trigonal Ag1 Br8 Cs1 Ga2 (P-3) by r2SCAN+rVV10 → conduction-band effective mass 0.38 m_0